RbPO$_3$ (space group P2$_1$/c, monoclinic), K at the Rb position, substituted fraction x = 1/8 | HSE06 | substitution energy 0.01 eV
PdNi2Sn (space group P4/mmm), Cd substituting for Pd, 1 in 8 | optPBE-vdW (remark: doubtful: it includes the strain energy of another functional's geometry) | substitution energy 1.01 eV
W$_2$Nb$_2$S$_5$Se$_3$ (space group P1, triclinic), Cl at the Se position (site 1 of 3), substituted fraction x = 1/6 | HSE06 (remark: doubtful: it includes the strain energy of another functional's geometry) | substitution energy 0.72 eV
La2Cu2O5 (space group Pbam), Be substituting for Cu, 1 in 8 | PET-MAD-S 1.6 (machine-learned potential) | substitution energy -3.23 eV
AlAg$_7$ (space group P4/mmm, tetragonal), Zn at the Al position, substituted fraction x = 1/4 | PBEsol | substitution energy 0.17 eV
AlV$_6$Ge (space group Pm$\bar{3}$, cubic), As at the Ge position, substituted fraction x = 1/4 | PBEsol | substitution energy -0.51 eV
CoHfSi (space group Pnma, orthorhombic), Pd at the Co position, substituted fraction x = 1/8 | SevenNet-l3i5 (machine-learned potential) | substitution energy 0.01 eV
filled skutterudite Ru$_4$LaAs$_{12}$ (space group Im$\bar{3}$, cubic), Pb at the As position, substituted fraction x = 1/24 | MS-PBEl (remark: doubtful: it includes the strain energy of another functional's geometry) | substitution energy 1.83 eV
TaTi$_2$B$_6$ (space group P6/mmm, hexagonal), P at the B position, substituted fraction x = 1/18 | PET-OMAD-S (machine-learned potential) | substitution energy 2.62 eV
Ge7S3SeTe3 (space group P1), Al substituting for Ge (next to 1 S and 2 Se), 1 in 14 | PBEsol | substitution energy -0.41 eV
Al$_2$In$_4$P$_3$As$_3$ (space group P3m1, trigonal), Si at the Al position (site 1 of 2), substituted fraction x = 1/8 | r2SCAN | substitution energy 2.03 eV
SnZnAg$_2$STe$_3$ (space group Cm, monoclinic), I at the Te position (site 2 of 2), substituted fraction x = 1/12 | r2SCAN+D3(BJ)-ATM (remark: doubtful: it includes the strain energy of another functional's geometry) | substitution energy -0.07 eV
AlGa$_6$As$_7$ (space group I$\bar{4}$m2, tetragonal), P at the As position (site 4 of 4), substituted fraction x = 1/14 | HSE06 | substitution energy -0.12 eV
Cd$_2$GeAs$_4$ (space group Pnma, orthorhombic), In at the Ge position, substituted fraction x = 1/4 | r2SCAN | substitution energy 0.15 eV
AuY$_5$Se$_4$ (space group I4/m, tetragonal), Zr at the Y position (next to 2 Au and 4 Se), substituted fraction x = 1/20 | vdW-DF2 | substitution energy 1.35 eV
Zn3STe2 (space group C222), Cd substituting for Zn (next to 4 Te), 1 in 12 | r2SCAN | substitution energy 0.18 eV
CuPdPtCo (space group P4mm, tetragonal), Fe at the Cu position, substituted fraction x = 1/8 | PBEsol | substitution energy 0.08 eV
bridgmanite (MgSiO$_3$), C at the O position (4-fold site), substituted fraction x = 1/24 | PBEsol | substitution energy 8.96 eV
YVO4 (space group I41/amd), Nb substituting for V, 1 in 6 | r2SCAN | substitution energy -0.34 eV
Ga$_7$As$_3$Sb$_4$ (space group Cm, monoclinic), Pb at the Ga position (site 5 of 7), substituted fraction x = 1/21 | r2SCAN+SOC (remark: doubtful: it includes the strain energy of another functional's geometry) | substitution energy 1.65 eV
ordered Sn$_{0.8}$Ge$_{0.2}$Se (space group I4, tetragonal), Sb at the Ge position, substituted fraction x = 1/4 | PET-OMat-S (machine-learned potential) | substitution energy 0.31 eV
B$_8$N$_3$P$_4$As (space group Pmm2, orthorhombic), Al at the B position (site 1 of 6), substituted fraction x = 1/32 | AM05 (remark: doubtful: it includes the strain energy of another functional's geometry) | substitution energy 0.30 eV
V2MoCr (space group Fm-3m), Hf substituting for Mo, 1 in 8 | rev-vdW-DF2 (remark: doubtful: it includes the strain energy of another functional's geometry) | substitution energy 1.18 eV
Zn$_7$Nb$_6$ (space group R$\bar{3}$m, rhombohedral), Zr at the Nb position (15-fold site), substituted fraction x = 1/24 | PET-MAD-S 1.6 (machine-learned potential) | substitution energy -0.26 eV